When holes in TaVO5 (space group P21/c, No. 14) is calculated with HSE06, the Seebeck coefficient at 600 K and a carrier concentration of 1e+18 cm⁻³ is 752 μV/K, the Seebeck coefficient at 600 K and a carrier concentration of 1e+19 cm⁻³ is 553 μV/K, the Seebeck coefficient at 600 K and a carrier concentration of 1e+20 cm⁻³ is 355 μV/K and the Seebeck coefficient at 600 K and a carrier concentration of 1e+21 cm⁻³ is 158 μV/K.

We ran HSE06 + SOC on holes in Hf2Pt2AlSb (space group I-42d, No. 122) and found that its Seebeck coefficient at 600 K and a carrier concentration of 1e+18 cm⁻³ is 657 μV/K, its Seebeck coefficient at 600 K and a carrier concentration of 1e+19 cm⁻³ is 459 μV/K, its Seebeck coefficient at 600 K and a carrier concentration of 1e+20 cm⁻³ is 264 μV/K and its Seebeck coefficient at 600 K and a carrier concentration of 1e+21 cm⁻³ is 94 μV/K.

We ran HSE06 + SOC on holes in α-bismuth(III) oxide (space group P21/c, No. 14) and found that its Seebeck coefficient at 600 K and a carrier concentration of 1e+18 cm⁻³ is 683 μV/K, its Seebeck coefficient at 600 K and a carrier concentration of 1e+19 cm⁻³ is 485 μV/K, its Seebeck coefficient at 600 K and a carrier concentration of 1e+20 cm⁻³ is 291 μV/K and its Seebeck coefficient at 600 K and a carrier concentration of 1e+21 cm⁻³ is 128 μV/K.

We ran r2SCAN + SOC on electrons in Zr2TiPd4As4 (space group Pm, No. 6) (remark: The undoped crystal's own electrons and holes change the coefficient by 10 μV/K or more up to 10²¹ per cm³ at 300 K, up to 10²¹ at 600 K and up to 10²¹ at 900 K, and the second set's often at heavier doping and lower temperature too. Those values, of which some even have their sign reversed, hang on the overlap, and on giving electrons and holes the same relaxation time. r2SCAN can close a real gap. HSE06 gives these bands no gap) and found that its Seebeck coefficient at 600 K and a carrier concentration of 1e+18 cm⁻³ is 1 μV/K, its Seebeck coefficient at 600 K and a carrier concentration of 1e+19 cm⁻³ is 1 μV/K, its Seebeck coefficient at 600 K and a carrier concentration of 1e+20 cm⁻³ is -3 μV/K and its Seebeck coefficient at 600 K and a carrier concentration of 1e+21 cm⁻³ is -26 μV/K.